formula  symmetry  system  theory  remark  max. power factor/τ (T = 300 K) [×10¹⁰ W/(m K² s)]  max. power factor/τ (T = 600 K) [×10¹⁰ W/(m K² s)]  max. power factor/τ (T = 900 K) [×10¹⁰ W/(m K² s)]
Mg2GaPN4  Pmn21  electrons  HSE06 + spin-orbit coupling  -  2.5  6.8  12
hexagonal CaPdTe  P6_3/mmc  hole carriers  r²SCAN + spin-orbit coupling  The undoped crystal's own electrons and holes change the coefficient by 10 μV/K or more up to 10¹⁸ per cm³ at 300 K, up to 10¹⁹ at 600 K and up to 10²⁰ at 900 K, and the second set's often at heavier doping and lower temperature too. Those values hang on the gap, and on giving electrons and holes the same relaxation time. r2SCAN usually makes a gap too narrow. HSE06 gives these bands a gap of 0.14 eV  3.6  12  22